Calculated properties

| crystal | space group | theory | remark | K/μ | longitudinal speed of sound [km/s] | transverse sound velocity [km/s] | average sound speed v_avg [km/s] | Debye temperature [K] | amorphous limit of the lattice thermal conductivity [W/(m·K)] |
|---|---|---|---|---|---|---|---|---|---|
| Sr2Au6Si3 | P-62m | r2SCAN | metallic, and in good metals electrons carry most of the heat | 3.10 | 3.37 | 1.60 | 1.80 | 195 | 0.48 |
| Fe2Ni9Ir | P4/mmm | r2SCAN | metallic, and in good metals electrons carry most of the heat | 2.23 | 5.84 | 3.09 | 3.46 | 461 | 1.3 |
| KMn(CN)3 | P21/c | r2SCAN | - | 2.14 | 4.34 | 2.33 | 2.60 | 309 | 0.80 |
| Ca2Pt3AlSi4 | P-4m2 | r2SCAN | metallic, and in good metals electrons carry most of the heat | 2.87 | 4.93 | 2.40 | 2.70 | 310 | 0.80 |
| Sc3NiRu2In3 | P-62m | r2SCAN | metallic, and in good metals electrons carry most of the heat | 3.53 | 4.65 | 2.11 | 2.38 | 269 | 0.71 |
| Ca2PdGa3 | Cm | r2SCAN | metallic, and in good metals electrons carry most of the heat | 1.84 | 4.55 | 2.55 | 2.84 | 308 | 0.71 |
| monoclinic CuF2 | - | r2SCAN | - | 2.78 | 5.05 | 2.49 | 2.80 | 369 | 1.1 |
| Zr3Pd4Bi2Sb2 | I-42m | r2SCAN | - | 2.48 | 4.31 | 2.21 | 2.47 | 257 | 0.59 |
| Hf2Ti3In2 | C2/m | r2SCAN | metallic, and in good metals electrons carry most of the heat | 2.30 | 4.30 | 2.25 | 2.52 | 276 | 0.67 |
| Bi2InSe4Cl | C2/m | r2SCAN+rVV10 | - | 1.79 | 3.02 | 1.71 | 1.90 | 191 | 0.41 |
| C18H24CdN10O6 | P-1 | r2SCAN+rVV10 | - | 2.41 | 4.01 | 2.07 | 2.32 | 330 | 1.0 |
| Ba3SnO | Imma | r2SCAN+rVV10 | - | 1.58 | 3.72 | 2.18 | 2.42 | 226 | 0.44 |
| LaMnF7 | P21/c | r2SCAN+U | - | 1.70 | 4.31 | 2.47 | 2.75 | 334 | 0.86 |
| Y2PdCu3Ga4 | P-4m2 | r2SCAN | metallic, and in good metals electrons carry most of the heat | 2.84 | 4.65 | 2.27 | 2.55 | 295 | 0.77 |
| Ag5As | Amm2 | r2SCAN | metallic, and in good metals electrons carry most of the heat | 5.01 | 3.58 | 1.42 | 1.61 | 184 | 0.53 |
| Sr2MgZn3Ga4 | P-4m2 | r2SCAN | metallic, and in good metals electrons carry most of the heat | 1.57 | 4.35 | 2.55 | 2.83 | 305 | 0.69 |
| LaYMgGa | F-43m | r2SCAN | metallic, and in good metals electrons carry most of the heat | 1.59 | 4.27 | 2.50 | 2.77 | 276 | 0.58 |
| Th6Mn23-type Zr6Fe23 | - | r2SCAN | metallic, and in good metals electrons carry most of the heat | 2.25 | 5.58 | 2.95 | 3.29 | 407 | 1.1 |
| TiPd4Au3 | I4/mmm | r2SCAN | metallic, and in good metals electrons carry most of the heat | 3.61 | 4.11 | 1.85 | 2.08 | 247 | 0.69 |
| SrCaMg2 | P4/mmm | r2SCAN | metallic, and in good metals electrons carry most of the heat | 1.64 | 4.44 | 2.58 | 2.86 | 262 | 0.51 |
| NiAuAl4 | P4/mmm | r2SCAN | metallic, and in good metals electrons carry most of the heat | 2.24 | 5.57 | 2.95 | 3.30 | 385 | 0.98 |
| MnNi2Pt | P4/mmm | r2SCAN | metallic, and in good metals electrons carry most of the heat | 1.96 | 5.19 | 2.86 | 3.19 | 408 | 1.1 |
| AgCdGaTe3 | Cm | r2SCAN+rVV10 | - | 3.07 | 3.35 | 1.60 | 1.80 | 169 | 0.36 |
| Sr2RhIrO6 | C2/m | r2SCAN | - | 1.96 | 6.04 | 3.33 | 3.71 | 479 | 1.3 |
| ScHf2Pt9 | P4/mmm | r2SCAN | metallic, and in good metals electrons carry most of the heat | 2.19 | 4.54 | 2.42 | 2.70 | 319 | 0.82 |
| Ba2TiMoO6 | I4/mmm | r2SCAN+U | - | 1.89 | 6.81 | 3.79 | 4.22 | 532 | 1.4 |
| In3Se2S2 | C2/m | r2SCAN+rVV10 | metallic, and in good metals electrons carry most of the heat | 2.70 | 3.55 | 1.77 | 1.98 | 195 | 0.43 |
| Mg2HfRh4Ga | P4/mmm | r2SCAN | metallic, and in good metals electrons carry most of the heat | 2.00 | 5.37 | 2.94 | 3.28 | 397 | 1.0 |
| TbH2Br | R-3m | r2SCAN+rVV10 | - | 1.60 | 3.41 | 1.99 | 2.21 | 263 | 0.66 |
| Ba3Pd3Zn | C2/m | r2SCAN | metallic, and in good metals electrons carry most of the heat | 2.31 | 2.86 | 1.50 | 1.68 | 164 | 0.35 |
| HfNiPt | P4/nmm | r2SCAN | metallic, and in good metals electrons carry most of the heat | 3.18 | 4.35 | 2.05 | 2.30 | 272 | 0.74 |
| La2MnPd3Ge4 | P-4m2 | r2SCAN | metallic, and in good metals electrons carry most of the heat | 2.57 | 4.50 | 2.28 | 2.55 | 282 | 0.69 |